DFT results

compound	symmetry	system	functional	remark	result
amorphous Ir30Ta45N25	-	melt-quenched	r2SCAN on PBEsol geometries	a learned potential made the glass	density of states at the Fermi level 0.45 states/(eV atom)
unpassivated GaAs(110) surface	-	etch step (*As)2(*AsH)GaBr → the surface without it + GaBr(g) (GaBr leaving; once the site has reacted with 1 HBr), 1.35 nm² surface cell	HSE06-D3(BJ)//r2SCAN+rVV10	not checked against measurements; a spin crossing wasn't calculated; it's only for a move to another site; the saddle may be that of another motion	overall barrier (largest rise from any state to a later one, desorption included) 3.11 eV
platinum interstitial in amorphous W2C	-	geometry-optimized from the largest cavities, site average	PBEsol on r2SCAN geometries	the same calculation in r2SCAN missed its lab check; a learned potential made the glass; an estimate, as the glass settled further at some sites; single hops understate the barrier to diffusion	solution energy at the easiest hop's saddle (against bulk Pt) 2.82 eV
the reaction BH3* + F* → BH2* + HF* on Rh(111) precovered with 11.9 F per nm²	-	1.01 nm² cell	harmonic transition-state theory on rev-vdW-DF2	this method missed its lab check on clean surfaces' barriers; an adsorbed state may be short-lived; only an estimate, as no saddle converged	log10 of the backward rate constant in s⁻¹ (300 °C, per site at unit coverages) -8.5
amorphous InZnO_x (In/Zn = 2/1)	-	Zn atom (bonded to 4 O; 2.34 Å from the defect) at an O vacancy (charge +2; the missing O was bonded to 1 In and 3 Zn; nearest metals Zn at 1.9 Å, Zn at 2.3 Å, Zn at 2.4 Å, In at 2.5 Å and In at 3.3 Å)	HSE06 on r2SCAN geometries	such values missed their lab check; a learned potential made the glass	quadrupole coupling C_Q of ⁶⁷Zn 22.8 MHz
cubic AlAs	#216	sheared along [11-2] on the (111) plane with hydrostatic pressure held at 4 GPa, remaining stresses relaxed, stress and strain referenced to the hydrostatically compressed crystal	r2SCAN	-	lowest phonon frequency (over a small supercell's wavevectors without the translations, negative if imaginary, at 31.5% shear strain) 2.37 THz
decomposition of surface-bound CH3OH to surface-bound CH3O and H on Ir(111) with 2.9 coadsorbed PF3 per nm²	-	surface cell area 1.03 nm²	harmonic transition-state theory on RPBE//rev-vdW-DF2	any barrier to entering the layer is left out	log10 of the reaction probability per collision from the gas (300 °C, if the layer doesn't block it) -12.5
diffusion of the interstitial Cu along the Σ13 (320)[001] symmetric tilt grain boundary in rock-salt TiN	-	-	RPBE	not checked against measurements	segregation energy from the same defect in bulk TiN (negative if bound) -6.34 eV